Calculated properties

When an O atom (bonded to 4 Zn at 1.93 to 1.98 Å) in amorphous In-Zn oxide (In:Zn = 1:2) (defect-free, quenched sample 3) is calculated with DFT (r2SCAN) (remark: such values missed their lab check; a learned potential made the glass), the ¹⁷O C_Q is -2.43 MHz and the EFG tensor asymmetry is 0.65. When randomly distributed substitutional Br on Ru sites in Ru [P63/mmc, hexagonal] (c = 3.1/100 per lattice site) is calculated with DFT-PBEsol, the typical Br–Br nearest-neighbor distance is 3.65 angstrom, the typical shortest Br–Ru distance for each Br atom is 2.54 angstrom and the typical Ru–Ru nearest-neighbor distance is 2.60 angstrom. When Ag on Zn's site next to Al on Zn's site in wurtzite ZnO [P63mc] (charge +1, C1 symmetry, local vibrational mode: the 3rd highest of 8) is calculated with DFT (r2SCAN), the proportion of the vibrational mode's kinetic energy localised on the aluminum of the defect is 0.38, the fraction of the mode's kinetic energy on an O atom 1.80 Å from the defect's Al (larger fraction of 2 such atoms) is 0.30, the KE(O)/KE(mode) for O at 1.80 Å from defect Al (lower ratio of 2 such atoms) is 0.24 and the polar angle θ of the displacement relative to c (defect Al) is 31 °. We ran r²SCAN ΔSCF on r²SCAN+rVV10 geometries on a C atom (in C6H17HfN2O; bonded to 3 H and N; one of 2 alike) of the adsorbed product of the step O-Hf(NEtMe)3* + H2O → O-Hf(NEtMe)2(OH)* + HNEtMe (earlier: Hf(NEtMe)4 binds at O-H and loses NEtMe as HNEtMe) on non-crystalline HfO2 carrying 6.7 OH per nm² of surface (θ = 0.84 nm⁻²) (remark: not checked against measurements; one small patch, and a learned potential made the glass; the product may have lower forms) and found that its C 1s binding-energy shift relative to gas-phase Hf(NEtMe)4 (C bonded to 3 H and N), averaged over 4 atoms of this kind is -1.15 eV, its ground-state (initial-state) contribution to the C 1s binding-energy shift relative to C bonded to 3 H and N in gaseous Hf(NEtMe)4, averaged over 4 such atoms is -0.44 eV and its C 1s CLS final-state contribution (ref. C bonded to 3 H and N, gaseous Hf(NEtMe)4, mean over 4 such atoms) is -0.71 eV. We ran r²SCAN molecular dynamics on a recoiling N atom in BN [F-43m] (bonded to 4 B, 184-atom cell at 0 K, kicked along [1 0.08 0.09], 55° from pointing at a bonded neighbour, on a line that passes 0.5 Å from the N atom 3.6 Å ahead, one trajectory after a recoil of 29.7 eV) and found that its primary knock-on atom (PKA) kinetic energy E_k at a simulation time of 2.78 fs is 24.70 eV, its primary knock-on atom (PKA) kinetic energy E_k at a simulation time of 3.92 fs is 21.20 eV, its primary knock-on atom (PKA) kinetic energy E_k at a simulation time of 5.13 fs is 17.64 eV, its primary knock-on atom (PKA) kinetic energy E_k at a simulation time of 7.83 fs is 11.44 eV, its primary knock-on atom (PKA) kinetic energy E_k at a simulation time of 12.08 fs is 5.85 eV and its primary knock-on atom (PKA) kinetic energy E_k at a simulation time of 17.92 fs is 1.74 eV. When the H2F3⁻ pathway for Si–N cleavage of the SiO_xN_y model cluster Si(OSiH3)(NH2)2-NHSiH3 in water (with 3 extra explicit water molecules and 1 M etchant, via an associative route) is calculated with LC-ωPBE-D3(BJ)/SMD//B3LYP-D4 (remark: this method missed its lab check; in ωB97M-V/SMD it lies below a neighboring minimum, so is no barrier from that side), the TS4 Gibbs energy ΔG referenced to the separate reactants at 25 °C (transfer of hydrogen) is -48.0 kJ mol⁻¹. When the reaction H2* + I* → HI* + H* on Al-terminated Al3Ta(110) precovered with 6.5 I per nm² (cell cross-section 1.4 nm^2) is calculated with r²SCAN+rVV10//rev-vdW-DF2 (remark: not checked against measurements; the layer rearranges into a higher form than its reference, and a lower one may exist; an adsorbed state may be short-lived; the surface itself rearranges; the layer rearranges into a lower form than its reference; the layer has a lower arrangement that the search missed), the reaction energy for separately adsorbed reactants and products is -0.04 eV. When the gas-phase abstraction reaction of Br atoms with In(CH3)3 to give In(CH2)(CH3)2 and HBr is calculated with PW6B95-D3(BJ) on a saddle from the learned potential OrbMol-v2 (remark: not checked against measurements; DFT didn't confirm this saddle), the saddle-point electronic energy relative to the reactant asymptote on the doublet potential energy surface is 18.5 kJ mol⁻¹.